When a neutral Ni vacancy (V_Ni) (site 2 of 3) in orthorhombic Ir₃Ni₅ (Cmmm, No. 65) (cell size N_atoms = 32) is calculated with r²SCAN+rVV10, the density of states within about 0.4 eV of the Fermi level is 1.398 states/eV per atom.
We ran DFT-r2SCAN on Ge substituting for C in Ti3CN2 (P21/m) (1 in 4) and found that its density of states within about 0.4 eV of the Fermi level is 0.380 states/eV per atom.